Computed values

r2SCAN on r2SCAN+rVV10 geometries run on bare Pt(111), adsorbed product of the step TiCl3* → TiCl2* + Cl* (earlier: TiCl4 dissociates at its bond to Cl), coverage 0.94 per nm² (remark: the program warned about the relaxation's electronic state; the product may have lower forms) finished: work function with the adsorbate = 5.71 eV
r2SCAN on r2SCAN+rVV10 geometries run on bare Mo(110), intact adsorbed CH3F, coverage 0.89 per nm² finished: work function with the adsorbate = 3.97 eV
r2SCAN on r2SCAN+rVV10 geometries run on uncovered (0001) face of cobalt, adsorbed product of the step H2O → OH* + H* (H2O dissociates at a bond to H), surface coverage 1.19 nm⁻² (remark: the product may have lower forms) finished: work function with the adsorbate = 4.47 eV